{"formula": "C3 S2 Zr5", "sg": "R3̄m", "case": "(011̄8) slab", "xc": "r2SCAN", "surface energy per unit area [J m-2]": 2.0}